DFT results

unsupported 5-cation-layer (111) slab cleaved from ferroelectric o-ZrO2 (Pca21), polar axis c, with 1 × (OH⁻ added on the positive face and H⁺ added on the negative face) per 46 Å² cell
functional: r2SCAN+rVV10
remark: not checked against measurements
average net cation charge from Bader analysis in cation layer 1, counted from the face with positive bound charge: 2.65 e
average net cation charge from Bader analysis in cation layer 2, counted from the face with positive bound charge: 2.68 e
average net cation charge from Bader analysis in cation layer 3, counted from the face with positive bound charge: 2.68 e
average net cation charge from Bader analysis in cation layer 4, counted from the face with positive bound charge: 2.68 e
average net cation charge from Bader analysis in cation layer 5, counted from the face with positive bound charge: 2.65 e

surface step N2H4* + F* → NH2NH* + HF* on an Mo(110) slab carrying 7.1 preadsorbed F atoms per nm², 1.12 nm² cell
functional: rev-vdW-DF2
remark: the layer rearranges into a higher form than its reference, and a lower one may exist
nitrogen-hydrogen distance in the activated complex (bond being broken): 1.53 Å
H–F distance in the transition state, forming bond: 1.03 Å
imaginary frequency of the transition state (magnitude, rigid slab): 79 cm-1
net Bader charge of the adsorbate at the transition state: -0.49 e
ZPE(TS) − ZPE(reactant state): -0.10 eV